First-principles data

r2SCAN+rVV10 gives Im-3m Fe(110) on P21/c HfO2(10-1) (remark: this method failed a lab check: work of separation) a W_sep of 1.96 J m⁻².